Compound & Space group & System & Method & Remark & Result \\
\hline
Pt2CuZn & R-3m & (11-20) surface, 4.1 Å film & DFT (PBEsol) & - & electron work function 4.96 eV \\
Al2 Nb1 O8 Ta1 & Cm & - & DD-RSH-CAM & - & calculated largest gap near E$_{F}$ 7.006 eV; calculated HOMO-LUMO energy gap ΔE$_{HL}$ 7.006 eV \\
Sb1 Ti1 V2 & P4$_{2}$/mmc & neutral vanadium antisite on the titanium site, 32-atom supercell, referenced to the pure elements & PET-OMAD-S (machine-learned potential) & - & formation energy 0.19 eV \\
C3 Hf2 N1 Ta2 & Pmmm & neutral Vac$_{\mathrm{Hf}}$ (next to 4 C and 2 N), calculated in a cell of 32 atoms & r²SCAN+SOC & - & DOS near E$_{F}$ (about ±0.4 eV) 0.184 states/eV per atom \\
Mn3 P4 Rh3 Sc1 & P$\bar{6}$m2 & - & DFT (PBEsol) & - & DOS near E$_{F}$ (about ±0.4 eV) 0.628 states/eV per atom; spin polarization P close to the Fermi level -9.33 %; maximum local spin moment 0.850 μB \\
BaSrAg2Zn2 & P-3m1 & neutral Ag vacancy, 24-atom cell & DFT (r2SCAN) & - & DOS near E$_{F}$ (about ±0.4 eV) 0.656 states/eV per atom \\
Ga2 S2 Se1 & I4$_{1}$md & Hg$_{\mathrm{Ga}}$, 1 in every 12 substituted & hybrid DFT (HSE06) & doubtful: it includes the strain energy of another functional's geometry & substitution energy E$_{sub}$ 2.72 eV \\
Pd3 Se2 & R32 & neutral Pd$_{\mathrm{Se}}$, calculated in a cell of 45 atoms & DFT (r2SCAN) & - & average outward breathing displacement of the defect's nearest neighbours 0.042 Å; maximum change in position of a host atom 0.166 Å \\
ordered Ga$_{0.25}$Al$_{0.75}$N & Cc & Zn$_{\mathrm{Ga}}$, 1 in every 4 substituted & DFT (PBEsol) & doubtful: the moment doesn't fit the electron count, so bands are partly filled on this k-mesh & total magnetic moment per cell 0.628 μB; maximum local spin moment 0.127 μB \\
Au1 Ta3 V8 & P3m1 & - & hybrid DFT (HSE06) & - & ΔE$_{f}$ -0.08 eV atom⁻¹ \\
Cd2 Mg2 Te5 Zn1 & I$\bar{4}$m2 & In$_{\mathrm{Cd}}$, 10% In doping & DFT (r2SCAN) & - & a 4.551 Å; unit-cell edge length c 32.42 Å; average distance from the dopant site to its 4 nearest neighbors 2.946 Å; ΔV$_{atom}$/V$_{atom}$ 0.813 % \\
Ga2 Mn1 Rh3 & P$\bar{3}$m1 & - & optB88-vdW & - & DOS near E$_{F}$ (about ±0.4 eV) 0.387 states/eV per atom; spin polarization P close to the Fermi level 36.42 %; maximum local spin moment 3.548 μB \\